{"formula": "CH4 on Ir(211)", "xc": "rev-vdW-DF2", "longest C-H bond length within the adsorbate [Å]": 1.14}
{"formula": "C2H6 adsorbed on Mo(111)", "xc": "rev-vdW-DF2", "longest C-H bond length within the adsorbate [Å]": 1.12, "C-C bond length within the adsorbate [Å]": 1.52}
{"formula": "WO2(C2H4)Cl on W(110)", "xc": "rev-vdW-DF2", "remark": "some starts fell apart, so it may be short-lived", "longest C-H bond length within the adsorbate [Å]": 1.16, "C-C bond length within the adsorbate [Å]": 1.51, "W-Cl bond length within the adsorbate [Å]": 2.31, "longest W-O bond length within the adsorbate [Å]": 2.22}